DFT results

With r2SCAN+rVV10+SOC, we obtain for Y<sub>Ti</sub> in B11 TiAu (substitution level 1/16) (remark: doubtful: it includes the strain energy of another functional's geometry) an energy of substitution of 0.67 eV.